Computed values

According to Boltzmann equation in r2SCAN, with Ga's mass set to 27, Cu2Ga2SeS3 [C2] (temperature: 300, mass of: Ga, mass: 27.0) has a mean lattice thermal conductivity at 300 K by the Boltzmann equation in r2SCAN, with one element's mass changed of 7.03 W/(m K), a lattice thermal conductivity in its best direction at 300 K by the Boltzmann equation in r2SCAN, with one element's mass changed of 7.75 W/(m K), a lattice thermal conductivity in its worst direction at 300 K by the Boltzmann equation in r2SCAN, with one element's mass changed of 6.05 W/(m K), a ratio of the best direction's lattice thermal conductivity to the worst's at 300 K by the Boltzmann equation in r2SCAN, with one element's mass changed of 1.28, a mean lattice thermal conductivity with one isotope of each element at 300 K by the Boltzmann equation in r2SCAN, with one element's mass changed of 7.08 W/(m K) and a mean width of the phonons, as a share of their frequency, at 300 K by the Boltzmann equation in r2SCAN, with one element's mass changed of 2.42 %.